DFT results

Task: estimate the DFT (r2SCAN) result for a regular Si–O bond in the interfacial region of SiO2 on Si(001) (0.7 Å into the amorphous SiO2 from interface 1, total charge 0, reaction: Si-O + NH3 → Si-NH2 + H-O) (remark: one path at one site in one model; the bonds that change differ from those named; not checked against measurements).
Answer: initial-state energy relative to the isolated neutral site and gas-phase NH3 -0.45 eV and relative energy of the final state (zero: separated neutral site and NH3 gas molecule) 1.25 eV

Task: estimate the hybrid DFT (HSE06) result for an O vacancy near the SiO2/4H-SiC interface on the polar basal-plane faces (3.5 Å into the amorphous SiO2 from interface 1, the Si face, (0001), of 4H-SiC against SiO2, total charge 0, reaction: Si-Si + NH3 → Si-NH2 + H-Si) (remark: one path at one site in one model; the bonds that change differ from those named; not checked against measurements).
Answer: initial-state energy relative to the isolated neutral site and gas-phase NH3 -0.41 eV and relative energy of the final state (zero: separated neutral site and NH3 gas molecule) -0.78 eV

Q: What does RPBE give for an O vacancy near the interface of monoclinic HfO2(001) on amorphous SiO2 (2.2 Å into the amorphous SiO2 from interface 1, total charge 0, reaction: among the atoms of Si-Si + NH3, a step that breaks Si-Si and N-H and forms Hf-O, Hf-N, Hf-O, Si-O and Si-H) (remark: one path at one site in one model; not checked against measurements)?
A: The initial-state energy relative to the isolated neutral site and gas-phase NH3 is 0.49 eV and the relative energy of the final state (zero: separated neutral site and NH3 gas molecule) is -1.16 eV.